Q: What does r²SCAN give for the (102) surface of Co3NiAlSi3 [P1] (no spin)?
A: The surface energy γ is 2.17 J/m2.

Q: What does r2SCAN+D4 give for bismuth antimonide(021) [#51]?
A: The surface energy γ is 0.32 J/m2.

Q: What does r²SCAN give for Sc6Ni8Ru8Si7(311) [#225] (non-spin-polarized)?
A: The surface energy γ is 2.27 J/m2.

Q: What does r²SCAN give for Ti7WCo16Si8(100) [#225]?
A: The surface energy γ is 2.78 J/m2.

Q: What does r²SCAN give for HfTaOs4Al2(111) [#123]?
A: The surface energy γ is 3.11 J/m2.

Task: estimate the r2SCAN+rVV10 result for BiSbCl8(010) [#14].
Answer: surface energy γ 0.10 J/m2

Task: estimate the r2SCAN+rVV10 result for barium dichloride(10-11) [#194] (remark: perhaps lowered by a distortion).
Answer: surface energy γ 0.35 J/m2

Q: What does r2SCAN+rVV10 give for the (01-18) surface of InSn3Sb [R-3m]?
A: The surface energy γ is 0.72 J/m2.

Q: What does r²SCAN give for Ir4Ge3(211) [#220]?
A: The surface energy γ is 0.11 J/m2.

Task: estimate the r2SCAN+rVV10 result for KYO2(10-14) [#166].
Answer: surface energy γ 0.81 J/m2

Task: estimate the r²SCAN result for BaMnO2(102) [#122].
Answer: surface energy γ 0.70 J/m2

Task: estimate the PBEsol result for Mg2V3Mo6N12(11-20) [#162].
Answer: surface energy γ 2.22 J/m2